Ta2Nb2MoSe10 in Cm, antimony substituting for selenium (Sb(Se)) (site 8 of 10), site fraction 1/30
functional: r²SCAN+D3(BJ)
near-Fermi-level density of states (DOS, window half-width ≈ 0.4 eV): 0.566 states/eV per atom

A15 Mo3Si in Pm-3n, Ta substituting for Mo, 1 in 24
functional: r²SCAN+SOC
near-Fermi-level density of states (DOS, window half-width ≈ 0.4 eV): 0.455 states/eV per atom